Computed values

crystal & system & theory & remark & result \\
\hline
Σ9 (221) symmetric tilt boundary about [1$\bar{1}$0] in fcc Cu, with Pb on a Cu site & uniaxial tensile strain along the GB normal at 0 K with fixed transverse dimensions, one lead atom per 0.39 nm² of GB, bicrystal of 80 sites, 5.1 Å wide at its narrowest, 12 Å between GBs & DFT (r2SCAN) & a rearranged structure's, as it gave way in part first, so it may depend much on the loading steps & mean lateral stress σ$_{lat}$ at the normal-stress peak, tension positive 9.3 GPa; shear stress τ on the boundary plane at maximum σ$_n$ 0.7 GPa \\
perfect crystal of fluorite NiSi2 & pulled perpendicular to (113) at 0 K, transverse strains and shear held at zero, in the smallest cell, which rules out slip & DFT (r2SCAN) & - & mean lateral stress σ$_{lat}$ at the normal-stress peak, tension positive 13.4 GPa \\